First-principles data

| Formula | Symmetry | Case | Functional | Ionization potential (IP) [eV] |
|---|---|---|---|---|
| NaLaO2 | R-3m | (11-20) surface, 7.2 Å film | HSE06@PBE | 4.8 |